DFT results

r²SCAN predicts that AuThGe (space group P3m1) has an intrinsic resistivity at 300 K of 84 micro-ohm cm.
r²SCAN gives ZnMg3Sr (space group P4/nmm) an intrinsic resistivity at 300 K of 10 micro-ohm cm.
GGA-PBEsol gives Be2Zr2GeSi (space group P-6m2) an intrinsic resistivity at 300 K of 18 micro-ohm cm.
r²SCAN predicts that Sn3TlBa4 (space group Pmm2) has an intrinsic resistivity at 300 K of 96 micro-ohm cm.
GGA-PBEsol predicts that TlPd5P (space group P4/mmm) has an intrinsic resistivity at 300 K of 12 micro-ohm cm.
r²SCAN gives AlAgNa (space group Cmcm) an intrinsic resistivity at 300 K of 11 micro-ohm cm.
GGA-PBEsol gives NaCl-type tin antimonide an intrinsic resistivity at 300 K of 9 micro-ohm cm. When SnSb (phase not stated) is measured, the resistivity is 28.4 μΩ cm (298 K).
GGA-PBEsol gives Ti4In2ON (space group P-3m1) an intrinsic resistivity at 300 K of 68 micro-ohm cm.
r²SCAN predicts that SnLa (space group Cmcm) has an intrinsic resistivity at 300 K of 61 micro-ohm cm.
GGA-PBEsol gives NbH (niobium monohydride) (space group Cccm) an intrinsic resistivity at 300 K of 9 micro-ohm cm.
GGA-PBEsol predicts that Ru2KAs2 (space group I4/mmm) has an intrinsic resistivity at 300 K of 19 micro-ohm cm.
r²SCAN predicts that HfSc2O (space group P63/mmc) has an intrinsic resistivity at 300 K of 71 micro-ohm cm.